Calculated properties

Formula  Symmetry  Method  Result
tetragonal AgSc2Zr2  #139  DFT (r2SCAN)  interband ε2 (0.5 eV) 62; interband ε2 (0.75 eV) 66; interband ε2 (1 eV) 43; interband ε2 (1.25 eV) 33; interband ε2 (1.5 eV) 23; interband ε2 (2 eV) 14
monoclinic IrSc2Si  #11  DFT (r2SCAN)  interband ε2 (0.5 eV) 32; interband ε2 (0.75 eV) 33; interband ε2 (1 eV) 29; interband ε2 (1.25 eV) 30; interband ε2 (1.5 eV) 22; interband ε2 (2 eV) 18
orthorhombic Al2Ga3Y2  #63  DFT (r2SCAN)  interband ε2 (0.5 eV) 67; interband ε2 (0.75 eV) 40; interband ε2 (1 eV) 32; interband ε2 (1.25 eV) 26; interband ε2 (1.5 eV) 27; interband ε2 (2 eV) 31
Mg2In3Sn2  P-1  DFT (r2SCAN)  interband ε2 (3 eV) 6.6; interband ε2 (5 eV) 1.3
orthorhombic AsP2Pd3Sr2  #71  DFT (r2SCAN)  interband ε2 (0.5 eV) 31; interband ε2 (0.75 eV) 29; interband ε2 (1 eV) 19; interband ε2 (1.25 eV) 14; interband ε2 (1.5 eV) 14; interband ε2 (2 eV) 9.6
tetragonal Au2Ni  #139  DFT (r2SCAN)  interband ε2 (0.5 eV) 80; interband ε2 (0.75 eV) 56; interband ε2 (1 eV) 45; interband ε2 (1.25 eV) 35; interband ε2 (1.5 eV) 27; interband ε2 (2 eV) 18
monoclinic AgNiS4  #13  DFT (r2SCAN)  interband ε2 (0.5 eV) 20; interband ε2 (0.75 eV) 7.1; interband ε2 (1 eV) 4.5; interband ε2 (1.25 eV) 4.8; interband ε2 (1.5 eV) 8.4; interband ε2 (2 eV) 8.9
orthorhombic Ca2CuPd2  #71  DFT (r2SCAN)  interband ε2 (3 eV) 8.1; interband ε2 (5 eV) 5.5
orthorhombic SiZr3  #62  DFT (r2SCAN)  interband ε2 (0.5 eV) 64; interband ε2 (0.75 eV) 46; interband ε2 (1 eV) 37; interband ε2 (1.25 eV) 28; interband ε2 (1.5 eV) 27; interband ε2 (2 eV) 21
NbMn4Pt  F-43m  DFT (r2SCAN)  interband ε2 (0.5 eV) 60; interband ε2 (0.75 eV) 47; interband ε2 (1 eV) 51; interband ε2 (1.25 eV) 45; interband ε2 (1.5 eV) 38; interband ε2 (2 eV) 33
tetragonal Co7Fe  #123  DFT (r2SCAN)  interband ε2 (3 eV) 17; interband ε2 (5 eV) 4.3
cubic H8Rh3  #221  DFT (r2SCAN)  interband ε2 (0.5 eV) 22; interband ε2 (0.75 eV) 11; interband ε2 (1 eV) 23; interband ε2 (1.25 eV) 28; interband ε2 (1.5 eV) 24; interband ε2 (2 eV) 11